Q: What does r2SCAN give for tetragonal Ga₃MgCa (I-4m2)?
A: The interband part of Im ε(ω) at a photon energy of 0.5 eV is 14, the interband part of Im ε(ω) at a photon energy of 0.75 eV is 17, the interband part of Im ε(ω) at a photon energy of 1 eV is 18, the interband part of Im ε(ω) at a photon energy of 1.25 eV is 26, the interband part of Im ε(ω) at a photon energy of 1.5 eV is 26 and the interband part of Im ε(ω) at a photon energy of 2 eV is 28.

Task: estimate the r2SCAN+rVV10 result for orthorhombic Pt₂Ba₃Sb₃ (Cmcm).
Answer: DOS at the Fermi level (SOC included) 0.41 per eV per atom